Calculated properties

Compound; Case; Method; Remark; Electric quadrupole coupling constant C_Q of the ²H nucleus [MHz]; Electric field gradient asymmetry parameter
amorphous phase of InGaZnO4 (270 K/ps quench); "H atom (neighbours Zn at 1.55 Å (which has 2 O), Zn at 1.88 Å (4 O); nearest O at 2.43 and 2.64 Å) at an O vacancy with one H 2.1 Å away (charge -1; as H on metal; the missing O was bonded to 1 Ga and 3 Zn; the metals nearest to the vacant site are Ga at 1.7 Å, Zn at 1.8 Å, Zn at 2.0 Å, Zn at 2.6 Å and Zn at 2.7 Å)"; HSE06 on r2SCAN geometries; "such values missed their lab check, which had only other elements; a learned potential made the glass; it may ionize in a larger cell; metals trap two of the electrons, and in HSE06 such forms are almost never as stable as charge +1; includes a lasting rearrangement of the glass"; 0.095; 0.02